crystal; case; theory; remark; vertical level above valence band of orthorhombic Hf0.5Zr0.5O2 (charge 0 to -1) [eV]; structural relaxation energy after vertical charging, q = 0 to q = -1 [eV]; vertical level above valence band of orthorhombic Hf0.5Zr0.5O2 (charge -1 to 0) [eV]; structural relaxation energy after vertical charging, q = -1 to q = 0 [eV]; configuration coordinate displacement ΔQ for the 0/-1 transition [amu^½ Å]
O vacancy in the interfacial region of orthorhombic Hf₀.₅Zr₀.₅O₂(100) on amorphous SiO₂; d = 1.8 Å from interface 2 into the orthorhombic Hf₀.₅Zr₀.₅O₂ layer, nearest neighbours 1 Hf, 2 Zr; HSE06 hybrid DFT; "one site in one model; a metastable level; this method missed its lab check"; 5.66; 0.64; 4.00; 1.02; 3.5